crystal & symmetry & case & method & remark & ionization potential [eV] \\
\hline
GeSc2Te4 & I-4m2 & (100) surface, 5.9 Å film & DFT-PBEsol & - & 5.1 \\
CdSb & Pbca & (001) surface, 4.3 Å film & DFT-r2SCAN & - & 4.6 \\
Na2LiRh3O6 & C2/m & (010) surface, 14.1 Å film & r2SCAN+D3(BJ)-ATM & - & 3.6 \\
In$_2$TeSe & R3m & free-standing 2D crystal, 1 layer thick & r2SCAN+D3(BJ) & doubtful & 5.6 \\